Relaxed structures from a DFT study of O3 adsorbed on Ir(211) precovered with 1.6 (MeCp) per nm²

They can include metastable forms and reference structures, such as a clean host or a free molecule. Learned potentials proposed many of the starting structures, and made any amorphous part.

A slab (C18H21Ir120O3), relaxed in rev-vdW-DF2 with the first 60 atoms held:
162
Lattice="13.643 0 0 -2.7286 13.3674 0 0 0 25" pbc="T T F"
Ir 6.822 0 6
Ir -0.273 1.337 6
Ir 6.276 2.674 6
Ir -0.819 4.01 6
Ir 5.73 5.347 6
Ir -1.364 6.684 6
Ir 5.184 8.02 6
Ir -1.91 9.357 6
Ir 4.639 10.694 6
Ir -2.456 12.031 6
Ir 2.183 0.446 6.788
Ir 8.732 1.782 6.788
Ir 1.637 3.119 6.788
Ir 8.186 4.456 6.788
Ir 1.091 5.792 6.788
Ir 7.64 7.129 6.788
Ir 0.546 8.466 6.788
Ir 7.094 9.803 6.788
Ir 0 11.139 6.788
Ir 6.549 12.476 6.788
Ir 11.187 0.891 7.575
Ir 4.093 2.228 7.575
Ir 10.642 3.565 7.575
Ir 3.547 4.901 7.575
Ir 10.096 6.238 7.575
Ir 3.002 7.575 7.575
Ir 9.55 8.912 7.575
Ir 2.456 10.248 7.575
Ir 9.004 11.585 7.575
Ir 1.91 12.922 7.575
Ir 0 0 8.363
Ir 6.549 1.337 8.363
Ir -0.546 2.674 8.363
Ir 6.003 4.01 8.363
Ir -1.091 5.347 8.363
Ir 5.457 6.684 8.363
Ir -1.637 8.02 8.363
Ir 4.912 9.357 8.363
Ir -2.183 10.694 8.363
Ir 4.366 12.031 8.363
Ir 9.004 0.446 9.151
Ir 1.91 1.782 9.151
Ir 8.459 3.119 9.151
Ir 1.364 4.456 9.151
Ir 7.913 5.792 9.151
Ir 0.819 7.129 9.151
Ir 7.367 8.466 9.151
Ir 0.273 9.803 9.151
Ir 6.822 11.139 9.151
Ir -0.273 12.476 9.151
Ir 4.366 0.891 9.938
Ir 10.914 2.228 9.938
Ir 3.82 3.565 9.938
Ir 10.369 4.901 9.938
Ir 3.274 6.238 9.938
Ir 9.823 7.575 9.938
Ir 2.729 8.912 9.938
Ir 9.277 10.248 9.938
Ir 2.183 11.585 9.938
Ir 8.732 12.922 9.938
Ir 13.347 1.328 10.731
Ir 6.251 2.657 10.724
Ir 12.8 4.005 10.721
Ir 5.7 5.341 10.719
Ir 12.253 6.677 10.716
Ir 5.155 8.021 10.711
Ir 11.707 9.36 10.721
Ir 4.614 10.695 10.724
Ir 11.169 12.027 10.725
Ir 4.07 13.364 10.728
Ir 1.063 5.78 11.449
Ir 2.169 0.435 11.479
Ir 8.713 1.766 11.476
Ir 1.622 3.105 11.454
Ir 8.152 4.44 11.458
Ir 7.604 7.122 11.453
Ir 0.514 8.465 11.454
Ir 7.059 9.807 11.455
Ir -0.028 11.147 11.478
Ir 6.526 12.482 11.476
Ir 10.098 6.229 12.248
Ir 11.19 0.891 12.288
Ir 4.101 2.227 12.332
Ir 10.651 3.545 12.28
Ir 3.55 4.896 12.296
Ir 3.001 7.557 12.274
Ir 9.55 8.923 12.252
Ir 2.465 10.26 12.274
Ir 9.011 11.613 12.287
Ir 1.911 12.927 12.286
Ir 0.006 0.007 13.135
Ir 6.558 1.335 13.133
Ir -0.544 2.671 13.135
Ir 5.998 4.006 13.1
Ir 12.539 5.344 13.143
Ir 5.451 6.691 13.095
Ir 11.992 8.012 13.134
Ir 4.903 9.353 13.142
Ir 11.45 10.701 13.144
Ir 4.37 12.035 13.127
Ir 1.879 1.802 13.77
Ir 8.426 3.152 13.765
Ir 1.303 4.452 13.752
Ir 7.88 5.797 13.788
Ir 0.783 7.121 13.768
Ir 7.342 8.456 13.777
Ir 0.237 9.757 13.755
Ir 6.8 11.095 13.766
Ir 8.948 0.437 13.909
Ir -0.329 12.461 13.912
Ir 10.265 4.931 14.494
Ir 9.725 7.56 14.492
Ir 2.624 8.877 14.484
Ir 9.188 10.186 14.498
Ir 2.098 11.513 14.543
Ir 4.294 0.872 14.566
Ir 10.828 2.254 14.553
Ir 3.75 3.577 14.593
Ir 3.195 6.258 14.589
Ir 8.649 12.87 14.567
H 6.904 5.53 15.816
C 9.145 0.501 16.088
C -0.105 12.469 16.097
C 3.299 0.407 16.405
C 9.764 1.835 16.378
C 0.954 11.447 16.371
C 7.507 12.885 16.396
H 8.141 0.32 16.493
H -1.109 12.287 16.497
C 11.166 1.663 16.649
C 4.409 3.959 16.644
C 2.968 4.078 16.559
C 2.642 5.535 16.559
C 4.7 0.177 16.655
C 11.466 0.214 16.681
H 9.16 2.671 16.73
C 4.968 5.294 16.677
C 3.894 6.252 16.666
H 0.702 10.435 16.694
C 2.214 12.085 16.669
H 2.74 1.253 16.805
C 6.392 5.61 16.822
H 7.285 11.884 16.77
H 2.26 3.341 16.939
H 1.682 5.916 16.906
H 4.97 3.102 17.018
H 4.02 7.277 17.014
H 4.323 11.788 17.034
H 5.39 0.869 17.144
H 13.56 0.182 17.161
H 11.798 2.391 17.16
H 6.564 6.638 17.165
H 3.305 10.356 17.33
H 10.02 11.967 17.326
C 3.349 11.451 17.417
H 6.905 4.872 17.457
C 9.899 13.05 17.466
O 6.968 2.522 17.918
H 3.306 11.733 18.483
H 9.747 13.25 18.543
O 7.553 0.576 18.836
O 7.581 1.881 18.907

A slab (C18H21Ir120O3, net moment 0.6 μB), relaxed in rev-vdW-DF2 with the first 60 atoms held:
162
Lattice="13.643 0 0 -2.7286 13.3674 0 0 0 25" pbc="T T F"
Ir 6.822 0 6
Ir -0.273 1.337 6
Ir 6.276 2.674 6
Ir -0.819 4.01 6
Ir 5.73 5.347 6
Ir -1.364 6.684 6
Ir 5.184 8.02 6
Ir -1.91 9.357 6
Ir 4.639 10.694 6
Ir -2.456 12.031 6
Ir 2.183 0.446 6.788
Ir 8.732 1.782 6.788
Ir 1.637 3.119 6.788
Ir 8.186 4.456 6.788
Ir 1.091 5.792 6.788
Ir 7.64 7.129 6.788
Ir 0.546 8.466 6.788
Ir 7.094 9.803 6.788
Ir 0 11.139 6.788
Ir 6.549 12.476 6.788
Ir 11.187 0.891 7.575
Ir 4.093 2.228 7.575
Ir 10.642 3.565 7.575
Ir 3.547 4.901 7.575
Ir 10.096 6.238 7.575
Ir 3.002 7.575 7.575
Ir 9.55 8.912 7.575
Ir 2.456 10.248 7.575
Ir 9.004 11.585 7.575
Ir 1.91 12.922 7.575
Ir 0 0 8.363
Ir 6.549 1.337 8.363
Ir -0.546 2.674 8.363
Ir 6.003 4.01 8.363
Ir -1.091 5.347 8.363
Ir 5.457 6.684 8.363
Ir -1.637 8.02 8.363
Ir 4.912 9.357 8.363
Ir -2.183 10.694 8.363
Ir 4.366 12.031 8.363
Ir 9.004 0.446 9.151
Ir 1.91 1.782 9.151
Ir 8.459 3.119 9.151
Ir 1.364 4.456 9.151
Ir 7.913 5.792 9.151
Ir 0.819 7.129 9.151
Ir 7.367 8.466 9.151
Ir 0.273 9.803 9.151
Ir 6.822 11.139 9.151
Ir -0.273 12.476 9.151
Ir 4.366 0.891 9.938
Ir 10.914 2.228 9.938
Ir 3.82 3.565 9.938
Ir 10.369 4.901 9.938
Ir 3.274 6.238 9.938
Ir 9.823 7.575 9.938
Ir 2.729 8.912 9.938
Ir 9.277 10.248 9.938
Ir 2.183 11.585 9.938
Ir 8.732 12.922 9.938
Ir 13.347 1.328 10.731
Ir 6.251 2.657 10.724
Ir 12.8 4.005 10.721
Ir 5.7 5.341 10.719
Ir 12.253 6.677 10.716
Ir 5.155 8.021 10.711
Ir 11.707 9.36 10.721
Ir 4.614 10.695 10.724
Ir 11.169 12.027 10.725
Ir 4.07 13.364 10.727
Ir 1.063 5.78 11.449
Ir 2.169 0.435 11.479
Ir 8.713 1.766 11.475
Ir 1.622 3.105 11.454
Ir 8.152 4.44 11.459
Ir 7.604 7.122 11.453
Ir 0.514 8.465 11.454
Ir 7.059 9.808 11.455
Ir -0.028 11.147 11.478
Ir 6.526 12.482 11.476
Ir 10.098 6.229 12.248
Ir 11.19 0.891 12.288
Ir 4.101 2.227 12.332
Ir 10.651 3.545 12.28
Ir 3.55 4.896 12.296
Ir 3.001 7.557 12.274
Ir 9.55 8.922 12.252
Ir 2.465 10.26 12.274
Ir 9.011 11.613 12.287
Ir 1.911 12.927 12.286
Ir 0.006 0.008 13.135
Ir 6.559 1.335 13.134
Ir -0.544 2.671 13.135
Ir 5.998 4.006 13.1
Ir 12.539 5.344 13.143
Ir 5.451 6.691 13.095
Ir 11.992 8.012 13.134
Ir 4.903 9.353 13.142
Ir 11.45 10.701 13.144
Ir 4.37 12.035 13.127
Ir 1.879 1.803 13.77
Ir 8.426 3.151 13.766
Ir 1.303 4.452 13.752
Ir 7.88 5.797 13.788
Ir 0.783 7.121 13.768
Ir 7.343 8.456 13.777
Ir 0.237 9.757 13.755
Ir 6.801 11.095 13.766
Ir 8.948 0.437 13.91
Ir -0.329 12.461 13.912
Ir 10.265 4.93 14.494
Ir 9.725 7.56 14.492
Ir 2.624 8.877 14.484
Ir 9.188 10.186 14.498
Ir 2.098 11.513 14.543
Ir 4.294 0.873 14.566
Ir 10.827 2.253 14.553
Ir 3.751 3.578 14.593
Ir 3.194 6.258 14.588
Ir 8.65 12.87 14.566
H 6.905 5.536 15.818
C 9.146 0.497 16.09
C -0.105 12.469 16.096
C 3.3 0.407 16.405
C 9.762 1.832 16.378
C 0.952 11.446 16.371
C 7.511 12.883 16.397
H 8.143 0.315 16.495
H -1.11 12.288 16.496
C 11.165 1.663 16.648
C 4.411 3.962 16.643
C 2.97 4.079 16.559
C 2.641 5.535 16.558
C 4.7 0.175 16.655
C 11.469 0.216 16.681
H 9.153 2.664 16.733
C 4.968 5.297 16.676
C 3.892 6.255 16.665
H 0.699 10.434 16.694
C 2.212 12.082 16.671
H 2.741 1.253 16.805
C 6.391 5.614 16.823
H 7.292 11.882 16.772
H 2.263 3.341 16.94
H 1.681 5.915 16.905
H 4.977 3.108 17.018
H 4.016 7.279 17.014
H 4.321 11.782 17.034
H 5.394 0.867 17.141
H 13.563 0.19 17.158
H 11.795 2.393 17.16
H 6.562 6.642 17.169
H 3.301 10.351 17.33
H 10.029 11.973 17.325
C 3.347 11.447 17.418
H 6.902 4.873 17.456
C 9.904 13.056 17.464
O 6.966 2.527 17.852
H 3.304 11.73 18.483
H 9.753 13.255 18.54
O 7.474 0.593 18.854
O 7.508 1.902 18.901
